Crystal, Space group, Theory, Electron occupation of the 5p subshell per tin atom, Centroid of the occupied Sn 5p PDOS (EF = 0) [eV]
ErZnSn2, P4/nmm, r2SCAN, 2.9, -2.84